First-principles data

Task: estimate the PBEsol result for Zn substituting for In in InBr (Cmcm) (1 in 12) (remark: doubtful).
Answer: energy of substitution 1.10 eV

Task: estimate the r2SCAN result for GeSnSi2O8 (Immm) (remark: doubtful: it includes the strain energy of another functional's geometry).
Answer: mixing energy relative to GeSi₃O₈ and GeSn₃O₈ in the Immm structure 79.75 meV/atom